{"formula": "CsSn2O2F5", "sg": "Cmmm", "xc": "r2SCAN+rVV10, averaged at 300 K", "mean hole mass [mₑ]": 9.64}
{"formula": "HfOsPt2", "sg": "P-3m1", "xc": "r2SCAN", "volume [Å³/atom]": 15.8}